Calculated properties

r2SCAN+SOC run on Co4Pt in I4/m finished: local orbital moment on Pt for spin quantisation along the c axis = 0.108 μB, m_orb(Pt) for M ∥ a = 0.111 μB
r2SCAN+SOC run on BaVSeS2 in Amm2 finished: m_orb(Se) for M ∥ a = 0.017 μB, Se orbital moment for magnetization along the b axis = 0.011 μB
r2SCAN+SOC run on NiSbS in Pmn21 finished: Ni orbital moment for magnetization along the b axis = 0.036 μB, m_orb(Ni) for M ∥ a = 0.037 μB
r2SCAN+SOC run on Ta2VMn3 in P63/mmc finished: local orbital moment on V for spin quantisation along the c axis = -0.074 μB, local orbital moment on Mn for spin quantisation along the c axis = -0.007 μB, m_orb(Ta) for M ∥ a = -0.001 μB, m_orb(V) for M ∥ a = -0.039 μB, m_orb(Mn) for M ∥ a = -0.011 μB
r2SCAN+SOC run on CrFe2 in P-3m1 finished: local orbital moment on Fe for spin quantisation along the c axis = 0.044 μB, m_orb(Fe) for M ∥ a = 0.047 μB
r2SCAN+SOC run on CoV2S4 in C2/m finished: orbital moment of Co with magnetisation in the [0.98 0 1] direction = 0.086 μB, orbital moment of V with magnetisation in the [0.98 0 1] direction = -0.024 μB
r2SCAN+SOC run on Sr2Co2GaC in Immm finished: orbital magnetic moment of cobalt with spins along [140] = 0.058 μB
r2SCAN+SOC run on MnPt7Sb2 in I4/mmm finished: local orbital moment on Mn for spin quantisation along the c axis = 0.034 μB, local orbital moment on Sb for spin quantisation along the c axis = 0.001 μB, m_orb(Mn) for M ∥ a = 0.025 μB, m_orb(Sb) for M ∥ a = -0.003 μB